First-principles data

crystal  space group  functional  remark  ΔH_f [eV/atom]
ordered Hf₀.₅Zr₀.₅GeO₄  I4̄m2  r²SCAN  doubtful: it includes the strain energy of another functional's geometry  -2.85